LDA run on ordered Hf0.5Ti0.5Si2 in Amm2, #38, (010) facet, d_slab = 7.2 Å (remark: doubtful: it includes the strain energy of another functional's geometry) finished: specific surface energy = 2.3 J/m2
PBEsol run on InMg in R-3m, #166 finished: unit-cell parameter a = 3.328 Å, cell parameter along the c axis = 14.36 Å, volumetric mass density = 5.030 g/cm3, mean nearest-neighbour (NN) spacing = 3.070 Å, mean separation ⟨d⟩ between indium and its 12 closest neighbors = 3.199 Å
MACE-MPA-0 (machine-learned potential) run on CeAs in Fm-3m, #225, neutral cerium vacancy defect, 32-atom supercell, As-rich conditions finished: defect formation energy = 1.1 eV
r2SCAN run on Al4PAs2Sb in P3m1, #156, neutral aluminum vacancy defect (next to 4 As), 32-site supercell (remark: doubtful: the moment doesn't fit the electron count, so bands are partly filled on this k-mesh) finished: total spin magnetic moment of the cell = 1.112 μB, largest atomic spin magnetic moment = 0.284 μB
r2SCAN run on Ti2AlN in P63/mmc, neutral C interstitial, 32-atom cell, from the pure elements (remark: doubtful: it includes the strain energy of another functional's geometry) finished: defect formation energy = 1.4 eV
PBE run on CoPtAuCu in Pmm2, (110) surface, 8.9 Å film finished: specific surface energy = 1.3 J/m2
r2SCAN+D3(BJ) run on 2H-PbI2 finished: hole eff. mass (directional harmonic avg.) = 1.006 m_0
PBEsol run on G-phase Al12Mn, nickel-for-aluminum substitution, 1 of 24 replaced finished: substitution energy E_sub = -0.3 eV
PBE run on TaAlBa2O6 in P4/mmm, #123, neutral tantalum vacancy defect, 40-site supercell finished: total spin magnetic moment of the cell = 5 μB, largest atomic spin magnetic moment = 0.459 μB
PBE+rVV10L run on ordered Mg0.375Zn0.625O in Amm2, #38, neutral magnesium vacancy defect (site 2 of 2), 32-site supercell (remark: doubtful: the moment doesn't fit the electron count, so bands are partly filled on this k-mesh) finished: total spin magnetic moment of the cell = 1.875 μB, largest atomic spin magnetic moment = 0.326 μB
PBE+D3(BJ) run on Cd4Hg2S3Se3 in P3m1, neutral Li interstitial, 36-atom cell (remark: doubtful) finished: total spin magnetic moment of the cell = 0.462 μB, largest atomic spin magnetic moment = 0.061 μB
PBEsol run on InAl2Ga3Sb6 in Cm, #8 finished: ΔH_f = 0.0 eV/atom